DFT results

Cu(111) (clean surface), ordered monolayer of the phosphonic acid C6H7O3P (R-PO(OH)2 → RPO3H* + ½ H2, R = phenyl), 5.21 × 10¹⁴ molecules/cm², 2 per cell by BEEF-vdW on rev-vdW-DF2 geometries (remark: this kind of calculation missed its lab check; such changes were mostly too negative) → work function change upon coating -1.21 eV